Calculated properties

According to r²SCAN+rVV10, BaTa2O6 (P4/mmm) (on the lattice of SrTa2O6) has a calculated energy band gap of 2.80 eV. When unstrained BaTa2O6 (orthorhombic) is measured, the band gap is 4.1 eV.